According to harmonic transition-state theory on r2SCAN+rVV10//rev-vdW-DF2, the reaction Ir(EtCp)(cod)* → Ir(cyclo[CCH2CH2CHCHCH2CH2CH])(EtCp)* + H* on Ir(111) precovered with 5.6 CO per nm² (1.61 nm² cell, cod: 1,5-cyclooctadiene) (remark: the same calculation in rev-vdW-DF2 missed its lab check on clean surfaces' barriers; the barrier may be too high, as the path starts above the reactants' lowest state; any barrier to entering the layer is left out; may be too fast, as any rise to the separated fragments isn't counted) has a log10 of the reactive sticking probability at 300 °C, assuming no blocking by the layer of 0.0. At the harmonic transition-state theory on r2SCAN+rVV10//rev-vdW-DF2 level, the reaction CH3CH2OH* → CH3CH2O* + H* on Mo(110) precovered with 10.7 CO per nm² (1.12 nm² cell) (remark: the same calculation in rev-vdW-DF2 missed its lab check on clean surfaces' barriers; any barrier to entering the layer is left out) shows a log10 of the reactive sticking probability at 300 °C, assuming no blocking by the layer of -1.4. According to harmonic transition-state theory on rev-vdW-DF2, CH3OH(a) → CH3O(a) + H(a) on Ru(0001) precovered with 1.3 2,3-dimethylbutadiene/nm² (1.59 nm² cell, dmbd: 2,3-dimethylbutadiene) (remark: this method missed its lab check on clean surfaces' barriers; any barrier to entering the layer is left out) has a log10 of the reactive sticking probability at 300 °C, assuming no blocking by the layer of -1.3.